DFT results

Compound & Symmetry & System & Theory & Remark & Result \\
\hline
monoclinic hafnium oxide & - & Sn-Ba pair (Sn(Hf)–Ba(Hf)), charge -1, spin 1/2, about C1 symmetry, nucleus: Hf with 7 O at 1.98 to 2.34 Å, 2.23 Å from the atom with the most spin & PBEsol on HSE06 geometries & the isotropic part lacks core polarization & A_iso(¹⁷⁷Hf) -15.6 MHz; ¹⁷⁷Hf dipolar HFC A_dip (A∥ = A_iso + 2A_dip) -0.43 MHz \\
amorphous Ga-Zn oxide (Ga:Zn = 2:1) & - & O atom (bonded to 2 Ga and 1 Zn; 2.58 Å from the defect) at an O vacancy with one H 2.6 Å away (charge -1; as H on metal; the missing O was bonded to 3 Ga; the metals nearest to the vacant site are Ga at 1.4 Å, Ga at 1.6 Å, Ga at 2.2 Å, Ga at 3.4 Å and Zn at 3.4 Å) & LAK on r2SCAN geometries & such values missed their lab check; a learned potential made the glass; metals trap two of the electrons & nuclear quadrupole coupling constant C_Q of ¹⁷O 5.40 MHz \\
all-amorphous HfO2-on-SiO2 stack & - & O atom (bonded to 4 Hf at 2.06 to 2.65 Å; 2.5 Å from the defect's centre; 5.2 Å into the amorphous HfO2 from the interface) at interstitial H (charge +1; 4.0 Å into the amorphous HfO2 from the interface) in a stack & HSE06 & one small model of the interface; includes a wider rearrangement of the stack & ground-state intrinsic atomic orbital charge q_IAO of O -0.83 e \\
Rh & Fm-3m & randomly placed Ge atoms on Rh sites, 2.9 per 100 lattice sites & PBEsol & - & N(E_F) 1.2 states/(eV atom) \\
additional O atom in a-Ta39Al14N47 & - & in one cell, at the highest saddle of the easiest endless path, with nearby atoms Ta 2.01, Ta 2.03, Ta 2.11, Ta 2.45 Å away, without zero-point energy & PBEsol on rescaled r2SCAN geometries & not checked against measurements; a most stable site has a host atom moved to another place, and a lower one may have been missed; a lower path may have been missed; for H in metallic glasses such barriers are mostly above the measured ones; a learned potential made the glass & activation energy of the diffusion coefficient 2.74 eV \\
a-InGaZnO (In:Ga:Zn = 2:1:2) & - & Ga atom (bonded to 5 O; 3.75 Å from the defect) at interstitial H (charge -1; as H on metal; nearest metals In at 1.8 Å, In at 2.0 Å, Zn at 2.4 Å, Zn at 2.7 Å and In at 3.2 Å) & r2SCAN & such values missed their lab check; a learned potential made the glass; usually not the lowest form at this charge & ⁷¹Ga quadrupolar coupling constant C_Q 16.8 MHz; EFG asymmetry parameter η 0.75 \\
interstitial O2 molecule in a-InZnO with In:Zn = 2:1 & - & Fermi level at the conduction band minimum, against O2 gas & r2SCAN & a learned potential made the glass; not checked against measurements, and a related check on crystals missed; without dispersion & site-to-site spread (1σ) in formation energy next to voids for charge state 0 0.29 eV \\
diamond cubic silicon & - & Se-B pair (Se(Si)–B(Si)), net spin 0 μB at charge +1 and 1 μB at charge 0 & HSE06 & - & generalized coordinate change ΔQ, charge states +1/0 0.48 amu^½ Å; largest single-atom relaxation between charge states +1 and 0 0.03 angstrom \\
SiC & P63mc & W on Si's site at the Si core of the Frank partial of vacancy type, 4H polytype, Burgers vector 1/4[0001], line along ⟨11-20⟩, fault plane (0001), lowest core structure found, one defect per 12.3 Å of line & HSE06 on r2SCAN geometries & the same calculation in r2SCAN missed its lab check in Si & E_b to the dislocation (E_b > 0 attractive), E_F at midgap, q_core = 0, q_bulk = +1 1.70 eV; dislocation binding energy of the defect with charge +2, positive if attractive 1.25 eV; dislocation binding energy of the defect with charge +1, positive if attractive 1.49 eV; dislocation binding energy of the defect with charge 0, positive if attractive 1.82 eV \\
wurtzite AlN & P63mc & Ge on Al's site next to a vacancy of Al, charge -1, spin 1/2, about Cs symmetry, nucleus: Ge with 4 N at 1.79 to 1.91 Å, part of the defect, 4.9 Å from the atom with the most spin & DD-PBE0 on HSE06 geometries & the isotropic part lacks core polarization & isotropic hyperfine coupling A_iso of the ⁷³Ge nucleus -0.04 MHz; b(⁷³Ge) (hyperfine tensor with A∥ = a + 2b) -0.06 MHz \\
cubic OsAl & Pm-3m & Co diffusing by the vacancy mechanism, on Al's site, paired with a vacancy of Al & RPBE on r2SCAN geometries & not checked against measurements; an upper bound; activation energies built on it missed their lab check & 3D migration barrier 3.76 eV; peak energy of the highest impurity–vacancy exchange step, measured from the most strongly bound impurity–vacancy pair 1.76 eV \\
cubic yttrium oxide & Ia-3 & Si-F pair (Si(Y)–F(O)), charge 0, C1 symmetry & HSE06 at r2SCAN's lattice & - & ⟨d(Si–O)⟩ over 3 O neighbors of the defect Si 1.699 angstrom; ⟨d(F–Y)⟩ over 2 Y neighbors of the defect F 2.265 angstrom \\
pristine GaN(10-10) & - & ordered monolayer of the phosphonic acid C4H11O3P (R-PO(OH)2 → RPO3H* + H*, R = butyl, H* on a surface anion), 2.43 molecules per nm², 2 per cell & r2SCAN+rVV10 on rev-vdW-DF2 geometries & not checked against measurements; protons moved, so the layer isn't quite the equation's product & SAM formation energy per molecule vs the unfunctionalized surface and gas-phase precursor (negative if exothermic) -5.78 eV \\
orthorhombic antipolar ZrO2 (space group No. 61, Pbca) containing aluminum on 12.5% of its cation sites and charge-balancing oxygen vacancies on 3.12% of its O sites & - & clamped to the polar phase's (001) plane at -2% biaxial strain, in its own lowest orientation, one quasi-random Zr28Al4O62 cell & HSE06 on r2SCAN+rVV10 geometries & not checked against measurements; the polar phase is strongly distorted & E_HOMO − E_HOMO(polar Pca2_1 film), anion-aligned -0.06 eV; ΔE_CBM vs polar Pca21 film (anion alignment) -0.22 eV \\
cubic hafnium carbide (HfC) & Fm-3m & Zn solute, rich limits set by the pure elements or spontaneous vacancies, ignoring other compounds & r2SCAN & not checked against measurements & equilibrium E_a for interstitial diffusion from the ground-state site, Hf-rich 5.45 eV; equilibrium E_a for interstitial diffusion from the ground-state site, C-rich 4.00 eV \\
MoCl5 adsorbed on Mo(110) precovered with 14.3 Al per nm² & - & 1.12 nm² cell & rev-vdW-DF2 & this method missed its lab check on clean surfaces; it may split as it lands; an adsorbed state may be short-lived & change in adsorbate binding energy from the clean surface (positive = weakened, negative = strengthened) 2.06 eV \\